Calculations on hexagonal ZrNbAlC (P6₃mc) with MACE-MPA-0 (machine-learned potential) yield a mean atomic volume of 16 Å3/atom.

With MS0, we obtain for triclinic HfTi₃Se₈ (P1) a mean atomic volume of 22 Å3/atom.

With DFT-r2SCAN, we obtain for tetragonal BaMgAl₃ (I4̄m2) (on the lattice of BaMgGa3) a DOS near EF (about ±0.2 eV) of 0.345 states/eV per atom, an intraband plasma frequency ωp (isotropic average) of 3.981 eV, an intraband plasma frequency ωp (E ∥ ab) of 4.373 eV, an ωp ∥ c of 3.048 eV, a directionally averaged resistivity–mean free path product of 21.04 10⁻¹⁶ Ω m² and an ab-plane ρ × λ of 18.59 10⁻¹⁶ Ω m².

With DFT-PBEsol, we obtain for scheelite LuVO₄ (+0.5% biaxial strain in the (110) plane) a static k value of 17.

Calculations on rhombohedral ZnCd₄S₂Se₃ (R3m) (+2% biaxial strain in the (0001) plane, other dimensions held) with DFT-r2SCAN yield a calculated band gap of 1.0 eV.

Calculations on Na4GaI5 (I4/m) with DFT-HSE06 yield a calculated band gap of 3.3 eV.

With DFT-PBEsol, we obtain for monoclinic Ca₄TeSI₂ (P2/m) a B0 of 35 GPa.

Calculations on LaSrSb2As2 (Amm2) with TM (remark: doubtful: it includes the strain energy of another functional's geometry) yield a formation enthalpy of -0.9 eV/atom.

With SCAN+rVV10, we obtain for trigonal Al₂B (P3̄m1) a calculated band gap of 0.0 eV.

Calculations on tetragonal Zr₃Ni (P4/mmm) with DFT-HSE06 yield a mean atomic volume of 20 Å3/atom.

Calculations on rhombohedral Zn₅S₃Te₂ (R3m) with HISS+SOC yield a calculated min. direct gap of 1.199 eV.

Calculations on trigonal HfNbPtS₆ (P3m1) with DFT (LDA) (remark: doubtful: it includes the strain energy of another functional's geometry) yield a formation enthalpy of -1.1 eV/atom.